Computed values

## Ge2SiP4 in Pnma
r²SCAN+rVV10 results
mean atomic volume: 21.2 Å^3/atom

## Ge2MoS7 in C2
r²SCAN+rVV10 results
mean atomic volume: 22.7 Å^3/atom

## Ba3Ru2P4 in P21
r2SCAN results
mean atomic volume: 26.3 Å^3/atom

## SrCaRu2Os2As4 in C222
r2SCAN results
mean atomic volume: 19.1 Å^3/atom